DFT results

- Be3CdTe4 (space group Cm): PBEsol orientationally averaged effective hole mass (harmonic average) 0.355 m0, Voigt–Reuss–Hill shear modulus 28.19 GPa, VRH-averaged elastic modulus E 71.94 GPa, highest Gamma-point phonon wavenumber of the calculated cell 484.6 cm-1, alloy formation enthalpy from the P63mc parent compounds CdTe and BeTe 63.58 meV per atom, Poisson's ratio (Voigt–Reuss–Hill average) 0.276
- PbB2HfO6 (space group R-3): r²SCAN orientationally averaged effective hole mass (harmonic average) 1.681 m0
- Li4NaNBr2 (space group R-3m): r²SCAN orientationally averaged effective hole mass (harmonic average) 1.147 m0
- potassium sodium telluride (KNaTe) (space group P-62m): r²SCAN+D4 orientationally averaged effective hole mass (harmonic average) 0.754 m0
- Mg3Zn2Se5 (space group I-4m2): LDA orientationally averaged effective hole mass (harmonic average) 0.364 m0
- YNa2AsO4 (space group P2/m): r²SCAN orientationally averaged effective hole mass (harmonic average) 1.029 m0
- Mg5OSe4 (space group Immm): r²SCAN orientationally averaged effective hole mass (harmonic average) 0.504 m0
- strontium silver sulfide (SrAg2S2) (space group I4/mmm): WC (remark: doubtful) orientationally averaged effective hole mass (harmonic average) 0.559 m0
- BaGeF4 (space group Amm2): LDA+SOC orientationally averaged effective hole mass (harmonic average) 2.550 m0
- silver titanium fluoride (Ag2TiF6) (space group P-31m): TASK (remark: doubtful) orientationally averaged effective hole mass (harmonic average) 7.050 m0
- HfGeO4 (space group I41/amd): LDA orientationally averaged effective hole mass (harmonic average) 2.339 m0, Voigt–Reuss–Hill shear modulus 93.96 GPa, VRH-averaged elastic modulus E 247.9 GPa, stiffness matrix element C11 405.7 GPa, stiffness matrix element C12 87.78 GPa, stiffness matrix element C13 152.3 GPa
- ordered CdI0.5Cl1.5 (space group Cm): rVV10 orientationally averaged effective hole mass (harmonic average) 0.708 m0, Voigt–Reuss–Hill shear modulus 9.21 GPa, VRH-averaged elastic modulus E 24.12 GPa, Poisson's ratio (Voigt–Reuss–Hill average) 0.309
- Al5Ga2P4As3 (space group R3m): r²SCAN orientationally averaged effective hole mass (harmonic average) 0.303 m0
- CdZn3O2SeS (space group P1): PBEsol orientationally averaged effective hole mass (harmonic average) 0.263 m0, Voigt–Reuss–Hill shear modulus 27.90 GPa, VRH-averaged elastic modulus E 76.19 GPa, highest Gamma-point phonon wavenumber of the calculated cell 458.1 cm-1, alloy formation enthalpy from the C2 parent compounds Zn3CdO2S2 and Zn3CdO2Se2 4.140 meV per atom, Poisson's ratio (Voigt–Reuss–Hill average) 0.365
- NaHClBr (space group Cm): r²SCAN+D3(BJ) orientationally averaged effective hole mass (harmonic average) 1.763 m0
- ordered CdBr0.25Cl1.75 (space group Pm): r²SCAN+D3(BJ) (remark: doubtful) orientationally averaged effective hole mass (harmonic average) 1.304 m0